Within rSCAN, ZnAg3 (Pm-3m) is found to have a DOS near E_F (about ±0.2 eV) of 0.258 states/eV per atom and an average v_F of 13.10 10⁵ m/s.
Within PET-OMAD-S (machine-learned potential), BaCa2P2 (P-3m1) is found to have a V/N of 29.9 Å³ per atom.